Formula, Functional, Remark, Reaction threshold energy from thermochemistry at 0 K [eV]
gas-phase dissociative electron attachment e⁻ + BCl2(NEt2) → BCl2⁻ + NEt2, ωB97M-V//ωB97X-D3(BJ), not checked against measurements, 3.99